crystal & system & method & remark & core-level Te 3d5/2 binding-energy shift (relative to Te bonded to 2 C in gaseous TeEt2) [eV] \\
\hline
gaseous bis(tert-butyl)tellurium (Te(tBu)2) & Te atom (bonded to 2 C), isolated molecule & HSE06 ΔSCF on r2SCAN+rVV10 geometries & its lab check passed, but lacked some of these elements & -0.56 \\